Within PW6B95-D3(BJ)//ωB97X-D3(BJ), the gas-phase reaction MoH2Cp2 + cyclo[NHSiH2NHSiH2] → MoH(cyclo[NSiH2NHSiH2])Cp2 + H2 (second reactant: a molecular model of a silazane ring of two Si; surface modeled: silicon nitride) (remark: not checked against measurements; a structure keeps a stray imaginary mode) is found to have a ΔH‡(298 K) relative to separated reactants on the singlet surface of 230.3 kJ mol⁻¹.
the gas-phase oxidative addition Rh(CH2CHCH2)(CO)2 + SiHCl3 → RhH(CH2CHCH2)(SiCl3)(CO)2 was studied in r²SCAN-D4//ωB97X-D3(BJ) (remark: the same calculation in ωB97M-V missed its lab check on activation energies), where its ΔH‡(298 K) relative to separated reactants on the singlet surface equals -4.4 kJ mol⁻¹.